Calculated properties

Task: estimate the r2SCAN+rVV10 result for NaNb6Ge6Sb6 (Amm2).
Answer: E_form -0.38 eV per atom

Q: What does DFT (r2SCAN) give for tetragonal Al2PtFe (P4/mmm, No. 123)?
A: The E_form is -0.67 eV per atom.